When B46C13 (space group P1, triclinic) is calculated with derived from r2SCAN and from diffusion Monte Carlo on cohesion (with LDA's fixed nodes), the cohesive energy per volume by diffusion Monte Carlo is 0.909 eV/Å³. We ran derived from r2SCAN and from diffusion Monte Carlo on cohesion (with LDA's fixed nodes) on boron suboxide (B6O) (space group R-3m, rhombohedral) and found that its cohesive energy per volume by diffusion Monte Carlo is 0.864 eV/Å³. We ran derived from r2SCAN and from diffusion Monte Carlo on cohesion (with LDA's fixed nodes) on boron oxide (B2O3) (space group Cc, monoclinic) and found that its cohesive energy per volume by diffusion Monte Carlo is 0.911 eV/Å³. We ran derived from r2SCAN and from diffusion Monte Carlo on cohesion (with LDA's fixed nodes) on MgB2O4 (space group C2/c) and found that its cohesive energy per volume by diffusion Monte Carlo is 0.699 eV/Å³. When Mg2Zr5O12 (space group P-1, triclinic) is calculated with derived from r2SCAN and from diffusion Monte Carlo on cohesion (with LDA's fixed nodes), the cohesive energy per volume by diffusion Monte Carlo is 0.599 eV/Å³. When lithium sodium tetraborate (NaLiB4O7) (space group Fdd2, orthorhombic) is calculated with derived from r2SCAN and from diffusion Monte Carlo on cohesion (with LDA's fixed nodes), the cohesive energy per volume by diffusion Monte Carlo is 0.673 eV/Å³.